We ran HSE on V_Ga-B_Ga in AsGa (charge -1, spin 1, about Cs symmetry, nucleus: As with 3 Ga at 2.44 to 2.46 Å, 3.78 Å from the atom with the most spin, mean of 2 alike) (remark: rough, as it's sensitive to the k-mesh) and found that its quadrupole coupling eQVzz/h of ⁷⁵As is 58.8 MHz and its field-gradient asymmetry η is 0.09. When the reaction Mn* + en(g) → Mn(en)* (en = ethylenediamine) at a top Mn atom (originally bonded to 5 Cl) on MnCl2(10-14) facet (1.58 nm² surface cell) is calculated with r2SCAN+rVV10 (remark: not checked against measurements), the reaction energy of the ligand's uptake is -1.80 eV. We ran RPBE//r2SCAN+rVV10 on the etch step (*Si)2SiBr2 + HCl(g) → (*Si)SiBr2Cl + *SiH (HCl breaking the Si-Si back bond; once the site has reacted with 1 Br2) on Si(100)-(2×1), with one Br on each dimer atom (1.18 nm² cell) (remark: not checked against measurements; includes the strain of a crowded layer; one ligand starts as a bridge to another atom) and found that its adsorption energy before reaction (negative if bound) is 0.02 eV, its reaction energy (from the separated reactants to the product) is 1.03 eV and its reaction energy (from the separated reactants to the product, at the best site found) is 0.16 eV. When the band of the symmetric N-C stretch of CH3 bonded to N (mixed with the rock of CH3 bonded to N; one mode per cell) at the reacting site after the step SiMe3(NMe2) → SiMe3* + NMe2* on bare aluminum (111) substrate (cell area 1.1 nm²) is calculated with GGA-PBEsol (remark: the product may have lower forms), the mean length of the stretching bonds is 1.443 Å. When an O atom (bonded to 3 Zn; 2.77 Å from the defect) at interstitial H (charge +1; as a hydroxyl; nearest metals Ga at 2.5 Å, Zn at 2.6 Å, Zn at 2.9 Å, Zn at 2.9 Å and Zn at 3.0 Å) in amorphous Ga-Zn oxide (Ga:Zn = 1:5) is calculated with HSE06 on r2SCAN geometries (remark: such values missed their lab check; a learned potential made the glass), the quadrupole coupling C_Q of ¹⁷O is 4.84 MHz. When Pt-doped Σ3 (112)[1-10] symmetric tilt grain boundary of fcc Cu (lowest-energy site, one solute atom per 0.63 nm²) is calculated with r²SCAN, the shortest Pt-Cu distance from the solute is 2.57 Å, the Bader charge of the Pt solute is -0.73 e and the Voronoi volume of the Pt solute is 12.6 Å³. We ran r²SCAN on an O vacancy with added H near the interface of monoclinic HfO2(001) on amorphous SiO2 (1.5 Å from interface 1 in m-HfO2) (remark: one site in one model; a metastable level in HSE06; the defect moves or rebonds away from this site; includes a wider rearrangement of the stack; the same calculation in HSE06 missed its lab check) and found that its transition level above valence band of monoclinic HfO2 (0/-1) is 3.78 eV. We ran HSE06 ΔSCF on r2SCAN+rVV10 geometries on a C atom (in C9H17N2O3Zr; bonded to H, O and 2 C; one of 2 alike) of the adsorbed product of the step O-Zr(C5H5)(NMe2)2* + O3 → O-Zr(NMe2)2(C5H5O3)* (earlier: ZrCp(NMe2)3 binds at O-H and loses NMe2 as HNMe2) on hydroxylated α-cristobalite SiO2(101) (single silanols, 4.9 OH/nm²) (0.61 nm⁻² coverage) (remark: not checked against measurements; the product may have lower forms) and found that its core-level C 1s binding-energy shift (relative to C bonded to H, 2 C and Zr in gaseous ZrCp(NMe2)3) is 2.65 eV. We ran RPBE//r2SCAN+rVV10 on the ligand transfer F* + HI → I* + HF, which hands I to a top In atom (originally bonded to 3 O and 3 F) on In2O3(111) (bixbyite, Ia-3, fluorinated surface, 3.4 F/nm²) (1.78 nm² surface cell) (remark: r2SCAN+rVV10 missed its lab check on barriers; the reagent may bind far more strongly at the surface's O) and found that its activation barrier (from the adsorbed state) is 0.68 eV and its overall barrier (largest rise from any state to a later one, desorption included) is 0.83 eV. When Ti–O bond cleavage in Ti(OH)3-OTi(OH)3 (a cluster model of TiO2) by HF2⁻ in aqueous solution (6 additional explicit water molecules, 1 M etchant, pathway in which the metal first binds the incoming group) is calculated with ωB97M-V/SMD//B3LYP-D4 (remark: this method missed its lab check; a lower path may exist; the metal has fewer neighbors than in many solids, so may react far more easily than its film; the metal may hold too few waters; ωB97M-V's barriers on metals are below measured ones; forms with a further bridge, which can be much lower, were left out), the gas-phase electronic part of the Gibbs energy barrier at 25 °C is 129.4 kJ/mol, the continuum solvation part of the Gibbs energy barrier at 25 °C is -99.1 kJ/mol, the zero-point part of the Gibbs energy barrier at 25 °C is -0.1 kJ/mol, the thermal enthalpy part of the Gibbs energy barrier at 25 °C is -2.9 kJ/mol and the entropic (-TΔS) part of the Gibbs energy barrier at 25 °C is 5.9 kJ/mol. We ran RPBE on rescaled r2SCAN geometries on the bound P–vacancy pair, with the vacancy on the N site, in hexagonal NTa [#189] (P adjacent to 5 Ta and 2 N, including the cost of creating the vacancy, PH3 as P source with H2 as by-product, elemental reservoir for the removed N) (remark: not checked against measurements) and found that its solution energy (without zero-point energy) is 3.78 eV and its solution energy (with zero-point energy from r2SCAN) is 3.64 eV. We ran LC-ωPBE-D3(BJ)/SMD//B3LYP-D4 on the aqueous cleavage of the Si-O bond of Si(OH)3-OSiH3 (a cluster model of SiO2) by HF2⁻ (6 further explicit waters, etchant at 1 mol/L, associative path) (remark: this method missed its lab check) and found that its Gibbs energy of the reactant complex relative to the separated reactants (25 °C) is 7.7 kJ/mol, its Gibbs energy of the first transition state relative to the separated reactants (Si-F forms, 25 °C) is 58.1 kJ/mol, its Gibbs energy of the intermediate relative to the separated reactants (adduct, 25 °C) is 33.8 kJ/mol, its Gibbs energy of the second transition state relative to the separated reactants (Si-O breaks and H transfer, 25 °C) is 53.6 kJ/mol and its Gibbs energy of the product complex relative to the separated reactants (25 °C) is 18.5 kJ/mol. We ran HSE06 on r2SCAN geometries on an O atom (bonded to 1 In and 2 Zn; 3.04 Å from the defect) at interstitial H (charge +1; as a hydroxyl; nearest metals In at 2.6 Å, In at 2.6 Å, In at 2.6 Å, Ga at 2.7 Å and In at 2.8 Å) in amorphous In-Ga-Zn oxide (In:Ga:Zn = 3:1:1) (remark: such values missed their lab check; a learned potential made the glass; includes a lasting rearrangement of the glass) and found that its quadrupole coupling C_Q of ¹⁷O is 5.67 MHz. We ran r²SCAN on fcc Au symmetric tilt Σ5 (310)/[001] GB with O solute (lowest-energy site, one solute atom per 0.54 nm²) and found that its shortest O-Au distance from the solute is 2.16 Å, its Bader charge of the O solute is -0.86 e and its Voronoi volume of the O solute is 15.0 Å³. When an O atom (bonded to 3 In and 1 Zn; 2.87 Å from the defect) at interstitial H (charge +1; as a hydroxyl; nearest metals Zn at 2.4 Å, In at 2.6 Å, In at 2.7 Å, Zn at 2.9 Å and Zn at 3.0 Å) in amorphous InGaZnO_x (In/Ga/Zn molar ratio 1/1/2) is calculated with LAK on r2SCAN geometries (remark: such values missed their lab check; a learned potential made the glass), the quadrupole coupling C_Q of ¹⁷O is -2.06 MHz. When an O atom (bonded to 2 Ga and 1 Zn; 3.91 Å from the defect) at interstitial H (charge -1; as a hydroxyl; nearest metals Zn at 2.4 Å, Ga at 2.5 Å, Ga at 2.6 Å, Zn at 2.6 Å and Ga at 2.9 Å) in amorphous Ga-Zn mixed oxide with a molar Ga-to-Zn ratio of 1:1 is calculated with LAK on r2SCAN geometries (remark: such values missed their lab check; a learned potential made the glass; metals trap two of the electrons), the quadrupole coupling C_Q of ¹⁷O is 4.84 MHz. We ran r2SCAN+rVV10 on a free-standing (001) film of 6 cation layers cut from α-PbO2-type (Pbcn) TiO2 (indexed on a 4.5 × 5.5 × 4.9 Å cell, 2×1 cell, with 5 H2O taken up on each face per 50 Å² cell) (remark: not checked against measurements) and found that its mean bond length of OH bound to 2 cations (at the surface) is 2.03 Å, its mean Bader charge of OH bound to 2 cations (at the surface) is -0.63 e, its mean Bader charge of H2O bound to no cations (at the surface) is 0.01 e, its mean bond length of H2O bound to 1 cation (at the surface) is 2.11 Å and its mean Bader charge of H2O bound to 1 cation (at the surface) is 0.02 e. We ran detailed balance with unit sticking on rev-vdW-DF2 on SiBr2I2 adsorbed on Si-terminated ZrSi2(021) (axes c < a < b) (remark: this method missed its lab check on binding energies; some starts fell apart, so it may be short-lived) and found that its log10 of the desorption rate constant in s⁻¹ (200 °C) is 8.5, its log10 of the desorption rate constant in s⁻¹ (300 °C) is 9.9 and its log10 of the desorption rate constant in s⁻¹ (400 °C) is 10.9. When polar Pca2₁ Hf0.5Zr0.5O2 with cation-site Sc and anion-site H fractions of 3.12% and 1.56% respectively (cell and ions relaxed to zero stress, single Zr16Hf15ScO63H SQS cell, single-domain state, 1 along the long axis, 3 along P measured from the fluorite phase) is calculated with DFT-LDA (remark: not checked against measurements), the piezoelectric constant e33 is -1.54 C/m², the piezoelectric constant e31 is -1.16 C/m², the piezoelectric constant e32 is -1.49 C/m², the piezoelectric constant e15 is -0.17 C/m² and the piezoelectric constant e24 is 0.71 C/m². We ran rev-vdW-DF2 on the reaction CH2C(CH2)NCHC* → CH2C(CH2)N* + CHC* on Si-terminated NiSi2(111) precovered with 15.6 Si per nm² (1.15 nm² cell) (remark: this method missed its lab check on clean surfaces' barriers; the surface itself rearranges; the barrier may be too high, as the path starts above the reactants' lowest state) and found that its activation barrier from the adsorbed reactant is 1.37 eV. We ran ωB97M-V/C-PCM//B3LYP-D4 on acid hydrolysis of the Ge–O bond in the GeO2 cluster model Ge(OH)3-OGe(OH)3 by aqueous H3O⁺ (6 additional explicit H₂O, etchant at 1 mol L⁻¹, associative reaction path) (remark: this method missed its lab check; probably too high, as the hydronium must stay beside the bond) and found that its Gibbs energy barrier at 25 °C (largest rise from the reactants or any minimum reached first) is 54.2 kJ/mol and its log10 of the Eyring rate per bond in s⁻¹ (25 °C, 1 mol/L of etchant) is 3.3. We ran HSE06 ΔSCF on r2SCAN geometries on the point defect Tc_Zr in baddeleyite (O2Zr) (charge +3, atom: O with 1 Tc at 1.79 Å and 2 Zr at 2.31 to 2.36 Å, 1.8 Å from the defect) (remark: such values missed their lab check) and found that its core-level O 1s binding-energy shift (relative to the same site in the perfect crystal) is 2.09 eV and its core-level O 1s binding-energy shift (relative to the mean over O's sites in the perfect crystal) is 1.84 eV. When Mn on Al's site in α-Al2O3 [R-3c] (charge +1, spin 3/2, about C3 symmetry, nucleus: Al with 6 O at 1.85 to 1.96 Å, 3.28 Å from the atom with the most spin, mean of 3 alike) is calculated with HSE (remark: the isotropic part lacks core polarization), the principal ²⁷Al hyperfine value (smallest in size) is 1.36 MHz, the principal ²⁷Al hyperfine value (middle in size) is 1.43 MHz and the principal ²⁷Al hyperfine value (largest in size) is 3.54 MHz. We ran BEEF-vdW on rev-vdW-DF2 geometries on an ordered monolayer of the amine C10H6F17N (R-NH2 → RNH2*, R = 1H,1H,2H,2H-perfluorodecyl) on bare (10-10) surface of GaN (2.43 molecules per square nanometre, with 2 in the computational cell) (remark: this kind of calculation missed its lab check; such changes were mostly too negative; protons moved, so the layer isn't quite the equation's product) and found that its change in work function on coating (the step in the vacuum level, with no band bending) is 0.20 eV.